DFT results

At the hybrid DFT (HSE06) level, Sb4S4BrI3 (Pm) shows a theoretical maximum gap around the Fermi energy of 2.182 eV and a theoretical energy of the lowest unoccupied state relative to the highest occupied state of 2.182 eV.
At the DFT-PBEsol level, Hf at the Nb position in ordered Ta0.5Nb0.5P (No. 44) (under -2% of biaxial strain in the (001) plane ({001} on the underlying tetragonal axes), 11.1% Hf) shows a theoretical energy of the lowest unoccupied state relative to the highest occupied state of 0.000 eV.